Computed values

Q: What does r2SCAN+rVV10 give for the reaction O-AlCl(OH)* + H2O → O-Al(OH)2* + HCl (co-reactant's ligand exchange; following O-H* + AlCl3 → O-AlCl2* + HCl and then O-AlCl2* + H2O → O-AlCl(OH)* + HCl; the grafted Al is bonded to one O and one OH of the surface) on OH-terminated α-cristobalite SiO$_{2}$(101) with 4.9 OH nm⁻² as single silanols (A$_{cell}$ = 1.63 nm²)?
A: The zero-point correction to the activation barrier (from the adsorbed state) is 0.01 eV, the zero-point correction to the transition-state energy (relative to the separated reactants) is 0.08 eV, the zero-point correction to the adsorption energy before reaction is 0.07 eV and the zero-point correction to the reaction energy (from the separated reactants to the separated products) is -0.06 eV.

Q: What does r2SCAN+rVV10 give for the reaction O-InCl2* + H2O → O-InCl(OH)* + HCl (co-reactant's ligand exchange; following O-H* + InCl3 → O-InCl2* + HCl; the grafted In is bonded to one O and two OH of the surface) on hydroxyl-terminated β-Ga$_{2}$O$_{3}$(010), 5.8 terminal OH and 5.8 bridging OH per nm² (in-plane supercell area 1.37 nm²)?
A: The zero-point correction to the activation barrier (from the adsorbed state) is -0.13 eV, the zero-point correction to the transition-state energy (relative to the separated reactants) is -0.01 eV, the zero-point correction to the adsorption energy before reaction is 0.12 eV and the zero-point correction to the reaction energy (from the separated reactants to the separated products) is -0.04 eV.